Simulation summary

Compound & Symmetry & Functional & CBM effective mass [m_0] \\
\hline
CdMg4O6Zn & Pm & PBEsol & 0.28 \\
Ge3Hf4Ni4Si & P-43m & PBE & 0.63 \\
HfSSe & C2/m & optB88-vdW & 0.57 \\
C2SiZr & P6_3mc & PBE & 0.24 \\
NbO4Y & P2/c & PBEsol & 1.80 \\
Cd5SSe2Te2 & Cm & PBE & 0.05 \\
Al4AsP3 & P-43m & PBEsol & 0.29 \\
C6Ge5Si & P31m & GLLB-SC & 0.34 \\